Computed values

According to a mean-field microkinetic model on rev-vdW-DF2 (worse than guessing on published processes), thermal ALD of MoSi2 on Si-terminated hexagonal MoSi2(10-11) from Mo(CO)6, then SiHCl3, then H2 (doses: 10 Pa for 2 s then 100 Pa for 10 s then 100 Pa for 10 s, with 5 s purges) (remark: this model missed its lab check; the model has no sink for the precursor's carbon, so any that stays limits growth; some by-products' volatility is assumed; no growth of MoSi2; that may be false, as this functional puts deposition too far uphill) has a net growth per cycle (GPC) of Mo at 400 °C of 0.00 atoms/nm² and a net growth per cycle (GPC) of Si at 400 °C of 0.00 atoms/nm². At the level of a mean-field microkinetic model on rev-vdW-DF2 (worse than guessing on published processes), thermal ALD, film: Mo₅Si₃, starting surface: Mo₅Si₃(110), Si-terminated, pulse sequence: MoCl₅, Si₂H₆ (doses: 10 Pa for 2 s then 100 Pa for 10 s, with 5 s purges) (remark: this model missed its lab check; some by-products' volatility is assumed; no growth of Mo5Si3; that may be false, as this functional puts deposition too far uphill; the amount may depend on the film's assumed reach) shows a net growth per cycle (GPC) of Mo at 200 °C of 0.00 atoms/nm², a net growth per cycle (GPC) of Si at 200 °C of 0.00 atoms/nm², a net growth per cycle (GPC) of Mo at 300 °C of 0.00 atoms/nm², a net growth per cycle (GPC) of Si at 300 °C of 0.00 atoms/nm², a net growth per cycle (GPC) of Mo at 400 °C of 0.00 atoms/nm² and a net growth per cycle (GPC) of Si at 400 °C of 0.00 atoms/nm². According to a mean-field microkinetic model on rev-vdW-DF2 (worse than guessing on published processes), thermal ALD of Mo on Mo(321) from MoO2(acac)2, then Si2H6 (doses: 10 Pa for 2 s then 100 Pa for 10 s, with 5 s purges, acac: acetylacetonate) (remark: this model missed its lab check; every site acts as a step edge in the model; the precursor already loosens a ligand as it lands; the model has no sink for the precursor's carbon, so any that stays limits growth; saturation is unsure, as dense layers rebuild the surface; no growth of Mo, with solid SiO2 favoured; that may be false, as this functional puts deposition too far uphill) has a net growth per cycle (GPC) of Mo at 100 °C of 0.00 atoms/nm². At the level of a mean-field microkinetic model on RPBE//rev-vdW-DF2 (worse than guessing on published processes), thermal ALD of Mo2N on Mo/N-terminated β-Mo2N(001) from Mo((CH3)3CN)2(N(CH3)2)2, then (CH3)2NNH2 (doses: 10 Pa for 2 s then 100 Pa for 10 s, with 5 s purges) (remark: this model missed its lab check; the model lacks some of a nitride's states, so a lack of growth may be false; the model has no sink for the precursor's carbon, so any that stays limits growth; saturation is unsure, as dense layers rebuild the surface; no growth of Mo2N; that may be false, as this functional puts deposition too far uphill; not yet steady) shows a net growth per cycle (GPC) of Mo at 400 °C of 0.00 atoms/nm² and a net growth per cycle (GPC) of N at 400 °C of 0.00 atoms/nm².